First-principles data

Calculations on Pd₂Pt₉Sb (#123) with DFT (r2SCAN) yield a plasma frequency of 3.67 eV, a rms Fermi velocity of 2.47 ×10⁵ m/s, a resistivity times mean free path of 10.6 ×10⁻¹⁶ Ω m², a lowest plasma frequency of 2.75 eV, a highest plasma frequency of 4.05 eV and a resistivity times mean free path along best axis of 9.13 ×10⁻¹⁶ Ω m². With DFT (r2SCAN), we obtain for SrScPt2In (I-4m2) a plasma frequency of 4.01 eV, a rms Fermi velocity of 4.99 ×10⁵ m/s, a resistivity times mean free path of 16.0 ×10⁻¹⁶ Ω m², a lowest plasma frequency of 4.01 eV, a highest plasma frequency of 4.02 eV and a resistivity times mean free path along best axis of 15.5 ×10⁻¹⁶ Ω m². Calculations on Ba₂MgIn (#44) with DFT (r2SCAN) yield a plasma frequency of 2.82 eV, a rms Fermi velocity of 4.76 ×10⁵ m/s, a resistivity times mean free path of 31.9 ×10⁻¹⁶ Ω m², a lowest plasma frequency of 1.78 eV, a highest plasma frequency of 3.90 eV and a resistivity times mean free path along best axis of 19.0 ×10⁻¹⁶ Ω m². Calculations on PdAg₂Au₃ (#11) with DFT (r2SCAN) yield a plasma frequency of 6.50 eV, a rms Fermi velocity of 9.80 ×10⁵ m/s, a resistivity times mean free path of 12.2 ×10⁻¹⁶ Ω m², a lowest plasma frequency of 6.01 eV, a highest plasma frequency of 7.00 eV and a resistivity times mean free path along best axis of 11.2 ×10⁻¹⁶ Ω m². Calculations on La₄Cu₃Sb₈ (#115) with r2SCAN+rVV10 yield a plasma frequency of 4.21 eV, a rms Fermi velocity of 7.34 ×10⁵ m/s, a resistivity times mean free path of 23.7 ×10⁻¹⁶ Ω m², a lowest plasma frequency of 0.96 eV, a highest plasma frequency of 5.11 eV and a resistivity times mean free path along best axis of 16.3 ×10⁻¹⁶ Ω m². Calculations on V₅Ru₆Ga (#65) with DFT (r2SCAN) yield a plasma frequency of 3.37 eV, a rms Fermi velocity of 2.86 ×10⁵ m/s, a resistivity times mean free path of 13.5 ×10⁻¹⁶ Ω m², a lowest plasma frequency of 2.82 eV, a highest plasma frequency of 3.72 eV and a resistivity times mean free path along best axis of 11.1 ×10⁻¹⁶ Ω m². With DFT (r2SCAN), we obtain for CaIrZnGa (#12) a plasma frequency of 3.56 eV, a rms Fermi velocity of 4.97 ×10⁵ m/s, a resistivity times mean free path of 20.8 ×10⁻¹⁶ Ω m², a lowest plasma frequency of 2.31 eV, a highest plasma frequency of 4.31 eV and a resistivity times mean free path along best axis of 14.9 ×10⁻¹⁶ Ω m². With DFT (r2SCAN), we obtain for BaAg₇Al₅ (#44) a plasma frequency of 3.99 eV, a rms Fermi velocity of 6.34 ×10⁵ m/s, a resistivity times mean free path of 20.9 ×10⁻¹⁶ Ω m², a lowest plasma frequency of 3.57 eV, a highest plasma frequency of 4.31 eV and a resistivity times mean free path along best axis of 18.1 ×10⁻¹⁶ Ω m². Calculations on NbCd₃ (#221) with DFT (r2SCAN) yield a plasma frequency of 3.94 eV, a rms Fermi velocity of 5.44 ×10⁵ m/s and a resistivity times mean free path of 18.3 ×10⁻¹⁶ Ω m². Calculations on Mn₃Al₅ (#65) with DFT (r2SCAN) yield a plasma frequency of 3.11 eV, a rms Fermi velocity of 3.76 ×10⁵ m/s, a resistivity times mean free path of 20.9 ×10⁻¹⁶ Ω m², a lowest plasma frequency of 2.90 eV, a highest plasma frequency of 3.41 eV and a resistivity times mean free path along best axis of 18.0 ×10⁻¹⁶ Ω m². Calculations on AlB2-type LuB₂ (#191) with DFT (r2SCAN) yield a plasma frequency of 5.84 eV, a rms Fermi velocity of 7.45 ×10⁵ m/s, a resistivity times mean free path of 10.9 ×10⁻¹⁶ Ω m², a lowest plasma frequency of 5.67 eV, a highest plasma frequency of 5.93 eV and a resistivity times mean free path along best axis of 10.3 ×10⁻¹⁶ Ω m². With r2SCAN+U, we obtain for LuPu₂O₆ (#71) a plasma frequency of 0.72 eV, a rms Fermi velocity of 1.61 ×10⁵ m/s, a resistivity times mean free path of 169 ×10⁻¹⁶ Ω m², a lowest plasma frequency of 0.37 eV, a highest plasma frequency of 1.05 eV and a resistivity times mean free path along best axis of 86.5 ×10⁻¹⁶ Ω m².